DFT results

formula & symmetry & case & functional & remark & ionization potential [eV] \\
\hline
SrAgCrTe3 & P21/m & (010) surface, 8.4 Å film & HSE & - & 5.01 \\
magnesium sesquicarbide(100) & No. 12 & 4.7 Å thick layer & N12-SX & - & 4.52 \\
SnGeSb4Te8 & No. 6 & ultrathin sheet, 1L & SCAN+rVV10 & doubtful & 5.31 \\
strontium metatantalate & - & thin film exposing the (010) face, around 8 Å in thickness, indices relative to the ordered structure's axes, outermost Ta exchanged for V & r²SCAN & - & 6.75 \\
In2Ga4As3Sb3(10-10) & No. 157 & 19.1 Å thick layer & HISS+SOC & - & 4.94 \\
GaSBr & No. 31 & ultrathin sheet, 3 ML & SCAN & - & 6.90 \\
ordered ZrS1.75Se0.25 & No. 8 & ultrathin sheet, 3 ML & DFT-LDA & - & 6.41 \\
strontium gold nitride (Sr2AuN) & No. 166 & (11-20) surface, 3.8 Å thick layer & r²SCAN & - & 2.74 \\